Simulation summary

In4Te2SeS in Cm by r2SCAN+D4 (remark: doubtful: it includes the strain energy of another functional's geometry) → ΔH_f -0.5 eV per atom
PtPBr in P3m1, no. 156 by PBE+D3(BJ) → ΔH_f -0.3 eV per atom